DFT results

crystal & symmetry & functional & result & lab value \\
\hline
La4N3H2F & P2/m & PET-MAD-S 1.6 (machine-learned potential) & G$_{Hill}$ 27.77 GPa; Hill Young's modulus E$_{H}$ 74.45 GPa; highest Γ-point phonon frequency of the simulation cell 942.2 cm^-1 & - \\
tetragonal ScInN$_{2}$ & P4/mmm, No. 123 & DFT (LDA) & G$_{Hill}$ 123.8 GPa; Hill Young's modulus E$_{H}$ 307.7 GPa; formation energy referenced to the Fm-3m phases of ScN and InN 87.32 meV atom⁻¹; Voigt-Reuss-Hill Poisson ratio ν$_{VRH}$ 0.242; isotropic aggregate V$_{P}$ 7.411 km s⁻¹; polycrystalline transverse sound velocity 4.321 km s⁻¹ & - \\
monoclinic W$_{3}$Mo$_{4}$ & C2/m, No. 12 & EAM (force field) & G$_{Hill}$ 137.1 GPa; Hill Young's modulus E$_{H}$ 355.8 GPa & - \\
orthorhombic SnGeO$_{4}$ & Pmmm, No. 47 & MACE-MPA-0 (machine-learned potential) & G$_{Hill}$ 98.16 GPa; Hill Young's modulus E$_{H}$ 250.9 GPa; Voigt-Reuss-Hill Poisson ratio ν$_{VRH}$ 0.278; isotropic aggregate V$_{P}$ 7.126 km s⁻¹; polycrystalline transverse sound velocity 3.951 km s⁻¹; elastic Debye temperature θ$_{D}$ 585.0 K & - \\
monoclinic bismuth bromide & C2/m, No. 12 & SevenNet-0+D3(BJ) (machine-learned potential) & G$_{Hill}$ 5.69 GPa; Hill Young's modulus E$_{H}$ 14.66 GPa; Voigt-Reuss-Hill Poisson ratio ν$_{VRH}$ 0.288 & - \\
rhombohedral Sr$_{2}$F$_{3}$Cl & R3m, No. 160 & DFT-PBE & G$_{Hill}$ 16.88 GPa; Hill Young's modulus E$_{H}$ 44.13 GPa; elastic tensor component C$_{11}$ 75.69 GPa; elastic tensor component C$_{12}$ 28.02 GPa; elastic tensor component C$_{13}$ 22.67 GPa & - \\
tetragonal Sc$_{2}$Au$_{2}$SnGe & P-4m2, No. 115 & PET-OMat-S (machine-learned potential) & G$_{Hill}$ 37.54 GPa; Hill Young's modulus E$_{H}$ 98.36 GPa; elastic tensor component C$_{11}$ 146.5 GPa; elastic tensor component C$_{12}$ 40.29 GPa; elastic tensor component C$_{13}$ 71.14 GPa; elastic tensor component C$_{33}$ 118.5 GPa & - \\
rhombohedral In$_{2}$AlGaO$_{6}$ & R3, No. 146 & SevenNet-l3i5 (machine-learned potential) & G$_{Hill}$ 76.79 GPa; Hill Young's modulus E$_{H}$ 201.9 GPa; highest Γ-point phonon frequency of the simulation cell 637.8 cm^-1; formation energy referenced to the R32 phases of InAlO$_{3}$ and InGaO$_{3}$ -0.915 meV atom⁻¹; Voigt-Reuss-Hill Poisson ratio ν$_{VRH}$ 0.315; isotropic aggregate V$_{P}$ 6.752 km s⁻¹ & - \\
tetragonal Fe$_{2}$Co$_{3}$Ni$_{3}$ & P4mm, No. 99 & SevenNet-0 (machine-learned potential) & G$_{Hill}$ 44.06 GPa; Hill Young's modulus E$_{H}$ 120.6 GPa; elastic tensor component C$_{11}$ 185.2 GPa; elastic tensor component C$_{12}$ 142.2 GPa; elastic tensor component C$_{13}$ 137.3 GPa; elastic tensor component C$_{33}$ 174.7 GPa & - \\
monoclinic Al$_{2}$InGa$_{3}$P$_{6}$ & Cm, No. 8 & GFN1-xTB (tight binding) & G$_{Hill}$ 36.62 GPa; Hill Young's modulus E$_{H}$ 93.74 GPa; highest Γ-point phonon frequency of the simulation cell 396.9 cm^-1 & - \\
AgBr & F-43m & DFT (LDA) & G$_{Hill}$ 3.63 GPa; Hill Young's modulus E$_{H}$ 10.59 GPa; elastic tensor component C$_{11}$ 47.27 GPa; elastic tensor component C$_{12}$ 43.86 GPa; elastic tensor component C$_{44}$ 5.97 GPa; Voigt-Reuss-Hill Poisson ratio ν$_{VRH}$ 0.461 & AgBr (Fm-3m): Young's modulus = 24.7 GPa; AgBr (rock salt, Fm-3m): Poisson's ratio = 0.399 (single crystal, 300 K, Hill average of measured single-crystal constants, ultrasonic pulse); AgBr (rocksalt, Fm-3m): shear modulus = 9 GPa \\
monoclinic Na$_{3}$Ag$_{2}$Cl$_{5}$ & C2/m, No. 12 & DFT-PBE & G$_{Hill}$ 10.19 GPa; Hill Young's modulus E$_{H}$ 27.48 GPa; Voigt-Reuss-Hill Poisson ratio ν$_{VRH}$ 0.348; isotropic aggregate V$_{P}$ 3.585 km s⁻¹; polycrystalline transverse sound velocity 1.732 km s⁻¹ & - \\